DFT results

We ran rev-vdW-DF2 on S-site I in free-standing 2H-MoS2 single layer (remark: not checked against measurements) and found that its neutral-defect formation energy with μ_I from solid I and μ_S from α-S is 2.36 eV.
When 2N_Se (adjacent sites, opposite Se planes) in freestanding 1L 2H-WSe2 is calculated with rev-vdW-DF2 (remark: not checked against measurements), the E^f[D^0] with N2 gas and solid Se as reservoirs is 2.33 eV.
When W on S's site beside a vacancy of S in the same plane in free-standing monolayer 2H-WS2 is calculated with rev-vdW-DF2 (remark: not checked against measurements), the neutral defect formation energy referenced to bcc W and α-S is 8.71 eV, the ΔE_f, neutral charge state, W-rich conditions is 6.22 eV and the ΔE_f, neutral charge state, S-rich conditions is 11.20 eV.
We ran r2SCAN+rVV10 on N on Te's site in free-standing monolayer 2H-MoTe2 (remark: not checked against measurements) and found that its E^f[D^0] with N2 gas and solid Te as reservoirs is 0.81 eV.